## V5Mn2Zn3 [P6/mmm]
r²SCAN results
E_form: 0.06 eV per atom

## Fe1 Li1 Se2 [I-42d]
r2SCAN+rVV10 results
E_form: -0.76 eV per atom

## Al2 Co1 Ga1 [P4_2/mnm]
r²SCAN results
E_form: -0.30 eV per atom

## O6 Rh2 W1 [P4_2/mnm]
r²SCAN results
E_form: -1.54 eV per atom

## C14 Mo3 V12 [P6_3/mcm]
r²SCAN results
E_form: -0.51 eV per atom

## Mg1 N3 Re1 [C2/c]
r²SCAN results
E_form: -0.23 eV per atom

## C2 La1 Sc1 [C2/m]
r2SCAN+rVV10 results
E_form: -0.38 eV per atom

## Cr1 Te2 Y6 [P-62m]
r²SCAN results
E_form: -0.66 eV per atom